DFT results

Q: What does scalar-relativistic r2SCAN give for an isolated system of one neutral beryllium atom and one neutral gallium atom (for the lowest-energy unrestricted determinant found) (remark: spin-contaminated, so the true ground state's may differ)?
A: The net number of unpaired electrons at 2 Å is 1 and the net number of unpaired electrons at 2.2 Å is 1.

Q: What does scalar-relativistic CCSD(T) give for an isolated neutral Fe–Fe atom pair (for the lowest-energy unrestricted determinant found) (remark: less sure, as one determinant describes the pair poorly; unlike r2SCAN's)?
A: The net number of unpaired electrons at 1.8 Å is 8.

Task: estimate the scalar-relativistic r2SCAN result for an isolated pair of neutral N and Ga atoms (lowest electronic state found, spin-unrestricted).
Answer: net number of unpaired electrons at 0.9 Å 0.00, net number of unpaired electrons at 1 Å 0.00, net number of unpaired electrons at 1.1 Å 0.00, net number of unpaired electrons at 1.2 Å 0.00, net number of unpaired electrons at 1.3 Å 0.00 and net number of unpaired electrons at 1.4 Å 0.00

Task: estimate the scalar-relativistic PBE0 result for an isolated pair of neutral S and Zr atoms (lowest electronic state found, spin-unrestricted) (remark: unlike r2SCAN's).
Answer: net number of unpaired electrons at 1.8 Å 0.00

Task: estimate the scalar-relativistic ωB97M-V result for an isolated system of one neutral magnesium atom and one neutral rhenium atom (for the lowest-energy unrestricted determinant found) (remark: unlike r2SCAN's).
Answer: net number of unpaired electrons at 2 Å 5

Q: What does scalar-relativistic r2SCAN give for an isolated pair of neutral Pd and Hf atoms (lowest electronic state found, spin-unrestricted)?
A: The net number of unpaired electrons at 0.35 Å is 0.00, the net number of unpaired electrons at 0.45 Å is 4, the net number of unpaired electrons at 0.5 Å is 4, the net number of unpaired electrons at 0.6 Å is 4, the net number of unpaired electrons at 0.7 Å is 4 and the net number of unpaired electrons at 0.8 Å is 2.

Q: What does scalar-relativistic LDA give for an isolated system of one neutral magnesium atom and one neutral krypton atom (for the lowest-energy unrestricted determinant found) (remark: unlike r2SCAN's)?
A: The net number of unpaired electrons at 0.3 Å is 2, the net number of unpaired electrons at 0.35 Å is 2, the net number of unpaired electrons at 0.4 Å is 2, the net number of unpaired electrons at 0.45 Å is 2, the net number of unpaired electrons at 0.5 Å is 2 and the net number of unpaired electrons at 0.6 Å is 2.

Q: What does scalar-relativistic Hartree-Fock give for an isolated system of one neutral potassium atom and one neutral mercury atom (for the lowest-energy unrestricted determinant found) (remark: unlike r2SCAN's)?
A: The net number of unpaired electrons at 0.45 Å is 3.

Task: estimate the scalar-relativistic LDA result for an isolated system of one neutral bromine atom and one neutral thallium atom (for the lowest-energy unrestricted determinant found) (remark: unlike r2SCAN's).
Answer: net number of unpaired electrons at 0.45 Å 2, net number of unpaired electrons at 0.5 Å 2, net number of unpaired electrons at 0.6 Å 0.00 and net number of unpaired electrons at 0.7 Å 0.00

Q: What does scalar-relativistic r2SCAN give for an isolated system of one neutral rubidium atom and one neutral tungsten atom (for the lowest-energy unrestricted determinant found)?
A: The net number of unpaired electrons at 1.4 Å is 3, the net number of unpaired electrons at 1.5 Å is 3, the net number of unpaired electrons at 1.6 Å is 3, the net number of unpaired electrons at 1.8 Å is 5, the net number of unpaired electrons at 2 Å is 5 and the net number of unpaired electrons at 2.2 Å is 5.

Q: What does scalar-relativistic r2SCAN give for an isolated system of one neutral magnesium atom and one neutral silicon atom (for the lowest-energy unrestricted determinant found)?
A: The net number of unpaired electrons at 0.6 Å is 0.00, the net number of unpaired electrons at 0.7 Å is 0.00, the net number of unpaired electrons at 0.8 Å is 2, the net number of unpaired electrons at 0.9 Å is 2, the net number of unpaired electrons at 1 Å is 2 and the net number of unpaired electrons at 1.1 Å is 2.

Q: What does scalar-relativistic r2SCAN give for an isolated system of one neutral lanthanum atom and one neutral thallium atom (for the lowest-energy unrestricted determinant found)?
A: The net number of unpaired electrons at 0.4 Å is 0.00, the net number of unpaired electrons at 0.45 Å is 0.00, the net number of unpaired electrons at 0.5 Å is 0.00, the net number of unpaired electrons at 0.6 Å is 0.00, the net number of unpaired electrons at 0.7 Å is 4 and the net number of unpaired electrons at 0.8 Å is 0.00.

Q: What does scalar-relativistic CCSD(T) give for an isolated pair of neutral Te and Ba atoms (lowest electronic state found, spin-unrestricted) (remark: unlike r2SCAN's)?
A: The net number of unpaired electrons at 0.6 Å is 4 and the net number of unpaired electrons at 1.6 Å is 0.00.

Task: estimate the scalar-relativistic r2SCAN result for an isolated system of one neutral helium atom and one neutral lutetium atom (for the lowest-energy unrestricted determinant found).
Answer: net number of unpaired electrons at 3.25 Å 1

Task: estimate the scalar-relativistic r2SCAN result for an isolated system of one neutral niobium atom and one neutral tellurium atom (for the lowest-energy unrestricted determinant found).
Answer: net number of unpaired electrons at 0.8 Å 1, net number of unpaired electrons at 0.9 Å 1, net number of unpaired electrons at 1 Å 1, net number of unpaired electrons at 1.1 Å 1, net number of unpaired electrons at 1.2 Å 1 and net number of unpaired electrons at 1.3 Å 1

Task: estimate the scalar-relativistic Hartree-Fock result for an isolated system of one neutral nickel atom and one neutral lanthanum atom (for the lowest-energy unrestricted determinant found) (remark: unlike r2SCAN's).
Answer: net number of unpaired electrons at 0.45 Å 5, net number of unpaired electrons at 0.6 Å 1 and net number of unpaired electrons at 2 Å 3

Q: What does scalar-relativistic r2SCAN give for an isolated system of one neutral krypton atom and one neutral tungsten atom (for the lowest-energy unrestricted determinant found)?
A: The net number of unpaired electrons at 0.35 Å is 2, the net number of unpaired electrons at 0.4 Å is 2, the net number of unpaired electrons at 0.45 Å is 2, the net number of unpaired electrons at 0.5 Å is 2, the net number of unpaired electrons at 0.6 Å is 2 and the net number of unpaired electrons at 0.7 Å is 2.

Q: What does scalar-relativistic PBE0 give for an isolated system of one neutral ruthenium atom and one neutral cadmium atom (for the lowest-energy unrestricted determinant found) (remark: unlike r2SCAN's)?
A: The net number of unpaired electrons at 1.6 Å is 0.00 and the net number of unpaired electrons at 2.2 Å is 2.

Task: estimate the scalar-relativistic r2SCAN result for an isolated pair of neutral Mo and Tl atoms (lowest electronic state found, spin-unrestricted).
Answer: net number of unpaired electrons at 0.9 Å 1, net number of unpaired electrons at 1 Å 1, net number of unpaired electrons at 1.1 Å 1, net number of unpaired electrons at 1.2 Å 1, net number of unpaired electrons at 1.4 Å 1 and net number of unpaired electrons at 2 Å 5

Q: What does scalar-relativistic r2SCAN give for an isolated system of one neutral magnesium atom and one neutral argon atom (for the lowest-energy unrestricted determinant found)?
A: The net number of unpaired electrons at 1.1 Å is 0.00, the net number of unpaired electrons at 1.2 Å is 0.00, the net number of unpaired electrons at 1.3 Å is 0.00, the net number of unpaired electrons at 1.4 Å is 0.00, the net number of unpaired electrons at 1.5 Å is 0.00 and the net number of unpaired electrons at 1.6 Å is 0.00.

Task: estimate the scalar-relativistic LDA result for an isolated system of one neutral neon atom and one neutral strontium atom (for the lowest-energy unrestricted determinant found) (remark: unlike r2SCAN's).
Answer: net number of unpaired electrons at 0.3 Å 2, net number of unpaired electrons at 0.35 Å 2, net number of unpaired electrons at 0.4 Å 2, net number of unpaired electrons at 0.45 Å 2, net number of unpaired electrons at 0.5 Å 2 and net number of unpaired electrons at 0.6 Å 2

Task: estimate the scalar-relativistic r2SCAN result for neutral atomic lead in the gas phase (spin-polarized, lowest-energy state found) (remark: lacks spin-orbit coupling, which matters here).
Answer: net number of unpaired spins 2

Q: What does scalar-relativistic r2SCAN give for an isolated system of one neutral chromium atom and one neutral copper atom (for the lowest-energy unrestricted determinant found)?
A: The net number of unpaired electrons at 0.25 Å is 3, the net number of unpaired electrons at 0.3 Å is 3, the net number of unpaired electrons at 0.35 Å is 3, the net number of unpaired electrons at 0.4 Å is 3, the net number of unpaired electrons at 0.45 Å is 1 and the net number of unpaired electrons at 0.5 Å is 3.

Q: What does scalar-relativistic r2SCAN give for an isolated system of one neutral palladium atom and one neutral platinum atom (for the lowest-energy unrestricted determinant found) (remark: spin-contaminated, so the true ground state's may differ)?
A: The net number of unpaired electrons at 0.45 Å is 0.00, the net number of unpaired electrons at 0.5 Å is 0.00, the net number of unpaired electrons at 0.6 Å is 0.00 and the net number of unpaired electrons at 0.7 Å is 0.00.